DFT results

Crystal, Space group, System, Method, me* [m_e]
InAl2N3, Cmc21, +0.75% uniaxial strain along [001], r²SCAN, 0.26
Ga2Te5, I4/m, -, rev-vdW-DF2, 0.17